DFT results

2H-WS2 (P63/mmc) substitutionally doped with tellurium to 3.7×10²⁰ cm⁻³ (1% of the sulfur sites), bulk layered crystal, periodic array of neutral dopants, at the undoped r2SCAN+rVV10 lattice, no spin-orbit coupling by LAK on r2SCAN+rVV10 geometries (remark: not checked against measurements) => Ec(0.25 of K→H) − E_CBM in the undoped host 0.163 eV, change upon doping in the energy offset from the CBM of the conduction valley at fractional position 0.25 on the path from K to H 0.025 eV